{"formula": "TiW2Ga3", "sg": "Cmmm", "xc": "MACE-MPA-0 (machine-learned potential)", "formation energy from the elements [eV atom⁻¹]": 0.01}